PET-OMAD-S (machine-learned potential) gives As4 Se3 Te1 Ti2 Zr2 in C2 a formation energy from the elements of -0.96 eV/atom.

PBEsol gives Se incorporated on the C sublattice (next to 3 Nb and 3 Ti) in C2 N2 Nb3 Ti1 in R3m (sublattice concentration 1/8) an electronic DOS in a window of about ±0.4 eV centered on the Fermi energy of 0.392 states/eV per atom.

r2SCAN+rVV10 gives Fe incorporated on the Pt sublattice in Pt1 Rb2 Te2 in C2/m (sublattice concentration 1/7) (remark: doubtful: it includes the strain energy of another functional's geometry) a substitution energy of 1.45 eV.

rev-vdW-DF2 predicts that Hg3 Se4 Sn1 in Pmn2₁ has an electron effective mass m* of 0.31 m_e.

PBEsol predicts that Ga1 Pt8(100) surface in I4/mmm (8.3 Å slab) has a work function of 5.31 eV.

HSE06 predicts that Bi2 Cs2 K2 Zn1 in R3̄m has a formation energy from the elements of -0.43 eV/atom.

HSE06 gives Si incorporated on the As sublattice in As1 Ca4 Cl1 S2 in I4/mmm (sublattice concentration 1/4) a computed E_LUMO − E_HOMO of 0.777 eV, a net μ_spin per cell of 1 μ_B and a maximum local spin moment of 0.442 μ_B.

WC gives a neutral O vacancy (next to 1 V and 2 W) in W2TiVO8 in Pmm2 (24-atom cell) an electronic DOS in a window of about ±0.4 eV centered on the Fermi energy of 0.495 states/eV per atom, a spin polarization P close to the Fermi level of 27.46 %, a net μ_spin per cell of 4.951 μ_B and a maximum local spin moment of 1.513 μ_B.

HSE06 predicts that the (100) surface of Fr4OCl2 in I4/mmm (11.6 Å film) has a surface energy per unit area of 0.05 J m-2.

r²SCAN gives Mo incorporated on the Ti sublattice in Heusler TiCo₂Al in Fm3̄m (sublattice concentration 1/8) a cell length a of 5.812 Å, a mean distance between the dopant and its 8 nearest neighbours of 2.501 Å and a ΔV_atom/V_atom of 0.639 %.

r²SCAN gives Br5 Cl1 Cs2 Ir1(100) surface in I4mm (14.7 Å slab) an average nearest-neighbor distance ⟨dNN⟩ of 2.723 Å, a distance between the top and bottom atomic planes of the slab of 14.66 Å and a smallest interatomic separation of 2.349 Å.

PBEsol predicts that Zn3Sb2 in P-1 has a cell length a of 4.404 Å, a lattice parameter b of 7.554 Å, a cell parameter along the c axis of 8.496 Å, a ρ of 6.001 g cm⁻³, an average nearest-neighbor distance ⟨dNN⟩ of 2.563 Å and a smallest interatomic separation of 2.534 Å. Experiment gives Zn3Sb2 (orthorhombic) a density of 6.33 g/cm³.

r2SCAN+rVV10 predicts that Ge incorporated on the O sublattice (site 2 of 2) in Ni4 O8 Sr1 in R3̄m (sublattice concentration 1/16) (remark: doubtful: it includes the strain energy of another functional's geometry) has a substitution energy of 0.09 eV.

PBEsol predicts that Ba4 La1 O5 in I4 has a computed bandgap of 0.00 eV.

PBEsol gives Ni2 Sb1 Zr1 in P6₃/mmc an electronic DOS in a window of about ±0.4 eV centered on the Fermi energy of 0.620 states/eV per atom.

HSE06 predicts that Bi1 Ir1 Y1 in P6̄2m (remark: doubtful: it includes the strain energy of another functional's geometry) has a formation energy from the elements of -0.80 eV/atom.

HSE06 predicts that YB₄ (yttrium tetraboride) in P4/mbm has an electronic DOS in a window of about ±0.4 eV centered on the Fermi energy of 0.095 states/eV per atom.

r²SCAN gives the (10-11) surface of Mn3Ga4 in R-3m (10.6 Å film) a surface energy per unit area of 1.16 J m-2.

PBEsol gives Al1 Ga2 In3 Sb6 in P31m a V/N of 31.7 Å3/atom.

PBEsol+D3(BJ) predicts that C3 Ge3 Si1 Sn1 in Cm (remark: doubtful: it includes the strain energy of another functional's geometry) has a ΔE_mix vs. Fmm2 Ge₃Si₂C₃ and Fmm2 Ge₃Sn₂C₃ of -12.22 meV atom⁻¹.

r2SCAN+D4 predicts that Cd incorporated on the Cu sublattice in Ba1 Cu2 O2 in I4₁/amd (sublattice concentration 1/12) has a net μ_spin per cell of 1 μ_B and a maximum local spin moment of 0.120 μ_B.

rVV10 predicts that Ga incorporated on the Ru sublattice in Heusler NbRu₂Al (sublattice concentration 1/16) has an electronic DOS in a window of about ±0.4 eV centered on the Fermi energy of 0.355 states/eV per atom.

MS-PBEl predicts that Au7 In1 Sb2 Sn2 in Fmmm has an electronic DOS in a window of about ±0.4 eV centered on the Fermi energy of 0.429 states/eV per atom.

PBEsol gives Ba1 La1 Si2 Zn2(112̄0) surface in P3̄m1 (8.5 Å slab) an electronic DOS in a window of about ±0.2 eV centered on the Fermi energy of 0.578 states/eV per atom.